{"compound": "Sc2C (scandium carbide)", "space_group": "No. 164", "system": "Y in dilute solid solution", "method": "r2SCAN", "Sc-site substitutional solution enthalpy of Y [eV]": 0.17, "Sc-site substitutional solution enthalpy of Y at solute saturation [eV]": 0.22, "volume change per Y atom substituting for Sc [Å^3]": 5.8, "Eb(Y_Sc–vacancy) [eV]": 0.11}